DFT results

Within r²SCAN, rhombohedral Y₆WO₁₂ (R-3) (biaxially strained by -1.5% in the (11-20) plane) is found to have a calculated smallest direct gap of 3.499 eV.
Within HSE06+D3(BJ), cinnabar-type mercuric selenide (biaxially strained by -1.5% in the (11-20) plane) is found to have a calculated smallest direct gap of 1.280 eV, an E_strain of 2.481 meV per atom and an average in-plane stress (tensile positive) of -1.113 GPa. When unstrained HgSe (F-43m) is measured, the band gap is 0.0 eV (zero-gap material).
rhombohedral In₄Ga₃N₇ (R3m) was studied in HISS, where its calculated smallest direct gap equals 1.745 eV.
monoclinic AgGa₂S₃I (Cm) was studied in HSE, where its calculated smallest direct gap equals 2.146 eV.
Within HSE, rhombohedral KNa₂Au₃SbP (R3m) (biaxially strained by +1.6% in the (0001) plane) is found to have a calculated smallest direct gap of 1.038 eV, an E_strain of 1.774 meV per atom and an average in-plane stress (tensile positive) of 0.667 GPa.
trigonal GaAsSiS (P3m1) was studied in HSE06+D3(BJ), where its calculated smallest direct gap equals 2.043 eV and its hole eff. mass (directional harmonic avg.) equals 0.318 m_0.
Within B1WC, orthorhombic Ga₅Al₃Sb₄As₄ (Amm2) (+1.5% [100] uniaxial strain) is found to have a calculated smallest direct gap of 0.857 eV.
rhombohedral Ca₂LaNbO₆ (R3) (8 GPa) was studied in HSE, where its calculated smallest direct gap equals 5.459 eV.
trigonal Sc₂InGaO₆ (P-3m1) (-2% [0001] uniaxial strain) was studied in vdW-DF-C09, where its calculated smallest direct gap equals 2.067 eV.
Within GGA-PBEsol, InGaAlN3 (P3m1) (at 2.5 GPa) is found to have a calculated smallest direct gap of 0.823 eV.
rhombohedral GeBi₂Te₄ (R-3m) (-1.5% [1-100] uniaxial strain) was studied in vdW-DF3-opt1, where its calculated smallest direct gap equals 0.658 eV. As measured, unstrained GeBi2Te4 (R-3m) has a band gap of 0.23 eV.
Within HSE, orthorhombic Cd₃PbTe₄ (Pmm2) is found to have a calculated smallest direct gap of 2.098 eV.